First-principles data

With HSE06 on r2SCAN geometries, we obtain for an O atom (bonded to 1 In, 1 Ga and 2 Zn; 3.42 Å from the defect) at an O vacancy (charge 0; the missing O was bonded to 1 Ga and 2 Zn; nearest metals Zn at 1.6 Å, Ga at 1.7 Å, Zn at 1.8 Å, Zn at 2.7 Å and Zn at 3.3 Å) in amorphous form of InGaZnO4 (remark: such values missed their lab check; a learned potential made the glass) a quadrupole coupling C_Q of ¹⁷O of 2.98 MHz.